DFT results

Calculations on monoclinic Co2GeSi (space group P21) with derived from r²SCAN, and from the RPA on the lowest face (on RPBE's orbitals, with r²SCAN's relaxation) yield a shear modulus times atomic spacing, normalized by the random-phase approximation (RPA) surface energy of 13.8.

Calculations on tetragonal ThZrBi (space group I4/mmm) with derived from r²SCAN+rVV10, and from the RPA on the lowest face (on RPBE's orbitals, with r²SCAN+rVV10's relaxation) yield a shear modulus times atomic spacing, normalized by the random-phase approximation (RPA) surface energy of 8.9.

With derived from r²SCAN, and from the RPA on the lowest face (on RPBE's orbitals, with r²SCAN's relaxation), we obtain for CsCl-type ScRu a shear modulus times atomic spacing, normalized by the random-phase approximation (RPA) surface energy of 6.6.

Calculations on Zr3Al (space group Pm-3m) with derived from r²SCAN, and from the RPA on the lowest face (on RPBE's orbitals, with r²SCAN's relaxation) yield a shear modulus times atomic spacing, normalized by the random-phase approximation (RPA) surface energy of 8.4.

Calculations on hexagonal niobium diboride with derived from r²SCAN, and from the RPA on the lowest face (on RPBE's orbitals, with r²SCAN's relaxation) yield a shear modulus times atomic spacing, normalized by the random-phase approximation (RPA) surface energy of 20.6.

Calculations on cubic VW (space group Fd-3m) with derived from r²SCAN, and from the RPA on the lowest face (on RPBE's orbitals, with r²SCAN's relaxation) yield a shear modulus times atomic spacing, normalized by the random-phase approximation (RPA) surface energy of 4.8.

Calculations on cubic HfRe (space group Pm-3m) with derived from r²SCAN, and from the RPA on the lowest face (on RPBE's orbitals, with r²SCAN's relaxation) yield a shear modulus times atomic spacing, normalized by the random-phase approximation (RPA) surface energy of 7.3.

Calculations on tetragonal Cu2NiSi (space group I-4m2) with derived from r²SCAN, and from the RPA on the lowest face (on RPBE's orbitals, with r²SCAN's relaxation) yield a shear modulus times atomic spacing, normalized by the random-phase approximation (RPA) surface energy of 7.2.

Calculations on tetragonal Fe3AlSi2 (space group P4/mmm) with derived from r²SCAN, and from the RPA on the lowest face (on RPBE's orbitals, with r²SCAN's relaxation) yield a shear modulus times atomic spacing, normalized by the random-phase approximation (RPA) surface energy of 15.0.

With derived from r²SCAN, and from the RPA on the lowest face (on RPBE's orbitals, with r²SCAN's relaxation), we obtain for hexagonal AlB2 (aluminum diboride) (space group P6/mmm) a shear modulus times atomic spacing, normalized by the random-phase approximation (RPA) surface energy of 21.6.